Calculated properties

Task: estimate the r²SCAN result for the Tb$_{2}$PtAl$_{6}$Si$_{4}$ (10$\bar{1}$4) surface (R$\bar{3}$m, rhombohedral).
Answer: surface energy 1.18 J m⁻²

Task: estimate the r²SCAN result for the Ta$_{3}$Sb (310) surface (Pm$\bar{3}$n, cubic).
Answer: surface energy 2.21 J m⁻²

Q: What does r²SCAN give for the ScHf$_{4}$N$_{4}$ (110) surface (I4/m, tetragonal)?
A: The surface energy is 2.22 J m⁻².

Q: What does r²SCAN+rVV10 give for the Ba$_{2}$GeTe$_{2}$S$_{2}$ (10$\bar{1}$) surface (P2$_{1}$/m, monoclinic)?
A: The surface energy is 0.33 J m⁻².

Task: estimate the r²SCAN result for the LiInSiO$_{4}$ (121) surface (Pnma, orthorhombic).
Answer: surface energy 1.27 J m⁻²

Q: What does r²SCAN+U give for the Y$_{2}$FeCrO$_{6}$ (10$\bar{1}$) surface (P2$_{1}$/c, monoclinic)?
A: The surface energy is 1.63 J m⁻².

Q: What does r²SCAN give for the Sr$_{2}$GaSbO$_{6}$ (01$\bar{1}$2) surface (R$\bar{3}$, rhombohedral)?
A: The surface energy is 1.34 J m⁻².

Q: What does r²SCAN+rVV10 give for the Hf$_{4}$ZnN$_{2}$ (130) surface (Cmcm, orthorhombic)?
A: The surface energy is 2.14 J m⁻².

Q: What does r²SCAN+rVV10 give for the Cd$_{3}$In$_{2}$Se$_{6}$ (02$\bar{2}$1) surface (R3, rhombohedral)?
A: The surface energy is 0.54 J m⁻².

Task: estimate the r²SCAN result for the (331) surface of VMo3 (Fm-3m).
Answer: surface energy 3.31 J m⁻²

Q: What does r²SCAN give for the Rh$_{3}$ZnAl$_{2}$ (103) surface (P4/mmm, tetragonal)?
A: The surface energy is 2.16 J m⁻².

Task: estimate the r²SCAN result for the Cu$_{2}$CdSiTe$_{2}$Se$_{2}$ (111) surface (Fmm2, orthorhombic).
Answer: surface energy 0.38 J m⁻²

Q: What does r²SCAN give for a (100) slab of DyFe2B2 (Fddd)?
A: The surface energy is 2.06 J m⁻².

Q: What does r²SCAN give for the CsO$_{3}$ (11$\bar{1}$) surface (P2$_{1}$/c, monoclinic)?
A: The surface energy is 0.13 J m⁻².

Task: estimate the r²SCAN result for the (321) surface of Ta3Sn (Pm-3n).
Answer: surface energy 2.20 J m⁻²

Task: estimate the r²SCAN result for the ordered Mg$_{0.5}$Cd$_{0.5}$Se (110) surface (I$\bar{4}$2d, tetragonal).
Answer: surface energy 0.45 J m⁻²

Q: What does r²SCAN+U give for the BaMgCrF$_{7}$ (100) surface (P2$_{1}$/c, monoclinic)?
A: The surface energy is 0.58 J m⁻².

Task: estimate the r²SCAN result for the Ba$_{3}$CrS$_{5}$ (10$\bar{1}$2) surface (P6$_{3}$/mcm, hexagonal) (remark: perhaps lowered by a distortion).
Answer: surface energy 0.54 J m⁻²

Task: estimate the r²SCAN result for the (3-1-21) surface of Ag6(TeO6)(O2) (R-3).
Answer: surface energy 0.62 J m⁻²

Task: estimate the r²SCAN result for the Li$_{4}$Sn$_{3}$O$_{8}$ (0001) surface (R$\bar{3}$m, rhombohedral) (remark: perhaps lowered by a distortion).
Answer: surface energy 0.37 J m⁻²

Q: What does r²SCAN give for the TlFe$_{2}$Cl$_{6}$ (10$\bar{1}$1) surface (P$\bar{3}$1m, trigonal)?
A: The surface energy is 0.10 J m⁻².

Task: estimate the r²SCAN+rVV10 result for the Cu$_{2}$ZnSiTeSe$_{3}$ (10$\bar{1}$) surface (P1, triclinic).
Answer: surface energy 0.53 J m⁻²

Task: estimate the r²SCAN+rVV10 result for the RbCOF$_{3}$ (10$\bar{1}$) surface (P2$_{1}$/c, monoclinic).
Answer: surface energy 0.24 J m⁻²

Q: What does r²SCAN give for the HfMnCo$_{4}$ (210) surface (F$\bar{4}$3m, cubic)?
A: The surface energy is 2.63 J m⁻².